Formula & Symmetry & Case & expt. & Theory & Result \\
\hline
Ta2NbCo8Al & C2/m & - & - & DFT-PBEsol & calculated band gap 0.00 eV \\
manganese aluminum boride MAB phase (1 0 0) surface & No. 65 & 8.7 Å slab & - & DFT-PBE & surface energy γ 3.12 J/m² \\
monoclinic ordered Hf$_{0.5}$Ti$_{0.5}$O$_{2}$ (1 0 0) surface & No. 12 & 5.0 Å slab & - & DFT-PBEsol & electron affinity (EA) 3.64 eV \\
beta-aluminum fluoride & - & Va$_{Al}^{0}$ (site 1 of 2), calculated in a cell of 24 atoms & undoped AlF3 (R-3c): band gap 11.0 eV (approximate value) & DFT-PBEsol & calculated width of the largest electronic gap close to E$_{F}$ 6.767 eV; calculated electronic gap between occupied and empty levels 0.000 eV \\